Calculated properties

K2NiF4 in I4/mmm by PBEsol+DMFT (remark: not the ground state) => largest long-lived d-shell local moment in the paramagnetic state 1.931 μB, instantaneous d-shell moment (maximum over sites) 1.948 μB
Ga3PAs2 in Pm, neutral As vacancy (site 3 of 4), 24-atom cell by r²SCAN => mean outward displacement of first-shell atoms from the defect site -0.116 angstrom, largest host-atom relaxation distance 0.461 angstrom
Ta5WRu4 in P4/mmm, #123 by PET-OMAD-S (machine-learned potential) => ΔEf -0.3 eV/atom
Mn4Fe3NiGe4 in Imm2, #44 by HSE06 (remark: doubtful: it includes the strain energy of another functional's geometry) => E_mix (ref. MnFeGe and MnNiGe, both P63/mmc) -15.13 meV atom⁻¹
NiCu3 in C2/m, #12 by M06-SX => electronic density of states near the Fermi level (within about 0.4 eV) 0.183 states/eV per atom
LiAg2SbSe4 in I-4, #82, substitutional Au on the Ag site (AuAg) (site 2 of 2), site fraction 1/8 by rSCAN => theoretical max. energy gap near EF 0.735 eV, theoretical energy separation between the highest filled and lowest empty states 0.430 eV
InAlGaP2As in C2, #5 by GFN1-xTB (tight binding) => B0 68 GPa
Ta3V3FeIr in R3 by BEEF-vdW => V/N 15 Å^3/atom